Computed values

Task: estimate the r²SCAN+rVV10 result for Ta4H3 (tantalum hydride) (I-43d).
Answer: net magnetic moment 0.00 μB per atom

Task: estimate the r²SCAN result for KNa13Ra7Ba14Hg7As14S14 (P3).
Answer: net magnetic moment 0.00 μB per atom

Task: estimate the r²SCAN result for Ni6Ge3Sb (Pmc2_1).
Answer: net magnetic moment 0.00 μB per atom

Task: estimate the vdW-DF-cx result for Cu2TiTe4 (P-3m1).
Answer: net magnetic moment 0.00 μB per atom

Task: estimate the r²SCAN+rVV10 result for Cr2Ge3O12 (P2_1/c).
Answer: net magnetic moment 0.00 μB per atom

Q: What does r²SCAN give for Mn3N4 (manganese nitride) (Pnma)?
A: The net magnetic moment is 0.00 μB per atom.

Task: estimate the r²SCAN result for beta-BiNbO4.
Answer: net magnetic moment 0.00 μB per atom

Q: What does r²SCAN give for CaTiO3 (calcium titanium oxide) (R3c)?
A: The net magnetic moment is 0.00 μB per atom.

Task: estimate the r²SCAN result for MnInCrS4 (manganese indium chromium sulfide) (Imma).
Answer: net magnetic moment 0.00 μB per atom

Q: What does r²SCAN give for Zr7N9 (zirconium nitride) (Immm)?
A: The net magnetic moment is 0.00 μB per atom.

Task: estimate the r²SCAN result for La6N5F (P3_112).
Answer: net magnetic moment 0.00 μB per atom

Q: What does r²SCAN+U give for CrTiTaO6 (chromium titanium tantalum oxide) (Pc) (remark: the magnetic order is undecided)?
A: The net magnetic moment is 0.33 μB per atom.